Simulation summary

r2SCAN+rVV10 run on 2-atom rhenium cluster adsorbed on the α-cristobalite SiO2(101) surface bearing 2.4 trimethylsiloxy and 2.4 OH groups per nm², before reaction with the surface (remark: this method missed its lab check; may include a change of the surface itself; an atom lies within the surface; rests on an intact structure that is metastable against reacting with the surface) finished: ΔE(upright or heaped − flat-lying) = -0.36 eV
r2SCAN+rVV10 run on Pd_6/O-TiN(111) (full O layer on the next N sites), before reaction with the surface (remark: this method missed its lab check; an idealized termination) finished: ΔE(upright or heaped − flat-lying) = -1.48 eV
RPBE run on a 6-atom Mn cluster on bare RuAl(110), unreacted with the surface (remark: the same calculation in r2SCAN+rVV10 missed its lab check) finished: ΔE(upright or heaped − flat-lying) = 1.12 eV
DFT (PBEsol) run on Ti4 cluster adsorbed on the clean (-111) surface of monoclinic HfO2, before reaction with the surface (remark: the same calculation in r2SCAN+rVV10 missed its lab check) finished: ΔE(upright or heaped − flat-lying) = 0.44 eV
rev-vdW-DF2 run on Nb_6 on bare Ge(100)-p(2×2) featuring buckled surface dimers, no passivation, before reaction with the surface (remark: the same calculation in r2SCAN+rVV10 missed its lab check; an atom lies within the surface; may include a change of the surface itself; a larger cell may hold a lower, longer shape; rests on an intact structure that is metastable against reacting with the surface; the flat form isn't level) finished: ΔE(upright or heaped − flat-lying) = -1.08 eV
DFT (PBEsol) run on Pt_n cluster (n = 6) adsorbed on a 1T-phase PtSe2 monolayer, before reaction with the surface (remark: the same calculation in r2SCAN+rVV10 missed its lab check; rests on an intact structure that is metastable against reacting with the surface) finished: ΔE(upright or heaped − flat-lying) = -0.40 eV
DFT (PBEsol) run on Sb_5 cluster on the clean RuO2(110) surface, before reaction with the surface (remark: the same calculation in r2SCAN+rVV10 missed its lab check; the slab's magnetism may be an artefact) finished: ΔE(upright or heaped − flat-lying) = 0.77 eV